- Fm-3m NaF(100)/Fm-3m MnS(100) stack: r²SCAN+rVV10 work of separation 0.292 J/m2, shortest interfacial contact distance 2.73 angstrom, interface dipole -1.08 eV
- Fm-3m LaSe(100)/Fm-3m ThP(100) stack: r²SCAN+rVV10 work of separation 1.89 J/m2, shortest interfacial contact distance 2.92 angstrom, work function difference (LaSe minus ThP) -0.458 eV
- R-3c AlF<sub>3</sub>(0001)/P4/nmm LaCuOSe(101) stack: r²SCAN+rVV10 work of separation 1.11 J/m2, shortest interfacial contact distance 1.77 angstrom, interface dipole 2.97 eV
- Fm-3m Ag(111) on I-42m NiSi3P4(102): r²SCAN+rVV10 with HSE06 band edges (remark: this method failed a lab check: a barrier's change between two metals on one substrate) barrier height Φ<sub>Bn</sub> 0.536 eV, barrier height Φ<sub>Bp</sub> 0.377 eV
- interface between Ni(111) and BeO(10−10): r²SCAN+rVV10 equilibrium interfacial distance d<sub>0</sub> 2.14 angstrom
- film of F-43m CdS(110) on P6<sub>3</sub>/mmc InGaO<sub>3</sub>(11-20): r²SCAN+rVV10 with HSE06 band edges VBO (CdS relative to InGaO<sub>3</sub>) 1.60 eV, CBO (CdS relative to InGaO<sub>3</sub>) 0.414 eV
- Mg(0001)–ML SnO interface: r²SCAN+rVV10 with HSE06 band edges (remark: this method failed a lab check: a barrier's change between two contacts, against spectra) barrier height Φ<sub>Bn</sub> 1.47 eV, barrier height Φ<sub>Bp</sub> 2.52 eV
- interface between Pd(001) and quartz-type SiO<sub>2</sub>(0001): r²SCAN+rVV10 with HSE06 band edges barrier height Φ<sub>Bn</sub> 2.75 eV; vs experiment: Pd on SiO2 (amorphous): Schottky barrier for electrons = 4.2 eV (film)